| Compound | Symmetry | Functional | Result |
|---|---|---|---|
| triclinic KPuSn2Cl8 | P-1, #2 | r2SCAN+U | occupied Sn 5s band centre relative to the VBM -4.60 eV; Sn 5p orbital occupancy per atom 1.3; Cl 3p orbital occupancy per atom 5.5; occupied Cl 3p band centre relative to the VBM -2.54 eV |
| monoclinic LiUI4Br2 | C2/m, #12 | r2SCAN+rVV10 | occupied Br 4p band centre relative to the VBM -2.18 eV |
| trigonal NaLi2GdBi2 | P-3m1, #164 | DFT-r2SCAN | occupied Bi 6p band centre relative to the VBM -2.30 eV |
| rhombohedral Na2AgSbI6 | R3, #146 | r2SCAN+rVV10 | occupied I 5p band centre relative to the VBM -1.94 eV |
| orthorhombic Ag2HgSiSe2S2 | Fmm2, #42 | DFT-r2SCAN | occupied Se 4p band centre relative to the VBM -2.99 eV; S 3p orbital occupancy per atom 4.8; occupied S 3p band centre relative to the VBM -3.42 eV |
| TlAgMnBr4 | P21/m | r2SCAN+U+rVV10 | occupied Mn 3d band centre relative to the VBM -3.33 eV; Br 4p orbital occupancy per atom 5.5; occupied Br 4p band centre relative to the VBM -2.12 eV |
| monoclinic KBeSnCl5 | C2/c, #15 | r2SCAN+rVV10 | occupied Cl 3p band centre relative to the VBM -2.91 eV |
| monoclinic Cu2ZnSiTe2Se2 | C2, #5 | DFT-r2SCAN | occupied Te 5s band centre relative to the VBM -11.85 eV; Te 5p orbital occupancy per atom 4.6; occupied Te 5p band centre relative to the VBM -3.33 eV; Se 4p orbital occupancy per atom 4.8; occupied Se 4p band centre relative to the VBM -4.02 eV |
| orthorhombic FrGdZnSe3 | Cmcm, #63 | r2SCAN+rVV10 | occupied Se 4p band centre relative to the VBM -1.67 eV |
| rhombohedral KTlGa2Br8 | R-3, #148 | r2SCAN+rVV10 | occupied Ga 4s band centre relative to the VBM -6.87 eV; Ga 4p orbital occupancy per atom 1.6; Br 4p orbital occupancy per atom 5.4; occupied Br 4p band centre relative to the VBM -1.20 eV |
| TlHBr | Immm | r2SCAN+rVV10 | occupied Br 4p band centre relative to the VBM -1.66 eV |
| trigonal CsPbCrCl6 | P312, #149 | r2SCAN+U+rVV10 | occupied Cr 3d band centre relative to the VBM -2.29 eV; Cl 3p orbital occupancy per atom 5.5; occupied Cl 3p band centre relative to the VBM -1.92 eV |
| orthorhombic CsGaGeSe3 | Cmcm, #63 | r2SCAN+rVV10 | occupied Ge 4s band centre relative to the VBM -6.69 eV; Ge 4p orbital occupancy per atom 1.8; Se 4p orbital occupancy per atom 4.6; occupied Se 4p band centre relative to the VBM -3.01 eV |
| NaAgPbBr4 | Imma | r2SCAN+rVV10 | occupied Br 4p band centre relative to the VBM -1.98 eV |
| orthorhombic SrCeAgSe2S | Cmcm, #63 | r2SCAN+rVV10 | occupied Se 4p band centre relative to the VBM -2.88 eV; S 3p orbital occupancy per atom 4.9; occupied S 3p band centre relative to the VBM -3.71 eV |
| GaCrV3Se8 | R3m | DFT-r2SCAN | occupied V 3d band centre relative to the VBM -1.91 eV; Se 4p orbital occupancy per atom 4.5; occupied Se 4p band centre relative to the VBM -3.02 eV |